MgZn2Se3 [P3m1]
functional: SevenNet-l3i5 (machine-learned potential)
formation energy: -0.88 eV per atom

In3TeSeS [Cm]
functional: PBE+D3(BJ)
formation energy: -0.43 eV per atom

Li3Ag5 [P3m1]
functional: DFT (PBE)
formation energy: -0.09 eV per atom

ScInGa2O6 [Cm]
functional: SevenNet-0 (machine-learned potential)
formation energy: -2.25 eV per atom

PtNiGe2 [P21/m]
functional: DFT-LDA
formation energy: -0.40 eV per atom

Ge5Si [P3m1]
functional: DFT-LDA
remark: doubtful: it includes the strain energy of another functional's geometry
formation energy: 0.02 eV per atom

GaInO3 [R3c]
functional: DFT (PBEsol)
formation energy: -1.79 eV per atom

Hg2Zn8SeS5Te4 [R3m]
functional: DFT (PBEsol)
remark: doubtful
formation energy: -0.41 eV per atom